DFT results

Within PBEsol+D3(BJ), orthorhombic AlZn₂NSe₂ in No. 36 is found to have a volume of 17.5 Å³ per atom.